DFT results

Crystal & Functional & Remark & Free energy of adsorption with harmonic vibrational contributions at 200 °C and 10 Pa [eV] & Free energy of adsorption with harmonic vibrational contributions at 300 °C and 10 Pa [eV] & Free energy of adsorption with harmonic vibrational contributions at 400 °C and 10 Pa [eV] \\
\hline
Al₃Sc(111) slab with Al/Sc termination carrying adsorbed Al(N(CH₃)₂)3 & r²SCAN+rVV10//rev-vdW-DF2 & the same calculation in rev-vdW-DF2 missed its lab check on binding energies & -0.68 & -0.38 & -0.09 \\